According to HSE03, Ge3Si [Cm] has a theoretical direct gap Eg,dir of 0.850 eV. According to WC, SnCuPF [P4/mmm] has an elastic stiffness constant C33 of 329.9 GPa, an elastic stiffness constant C44 of 19.88 GPa, a ν_VRH of 0.290, a longitudinal sound velocity vl (polycrystalline) of 4.786 km s⁻¹, a vt (polycrystal) of 2.602 km s⁻¹ and a θD^el of 336.8 K.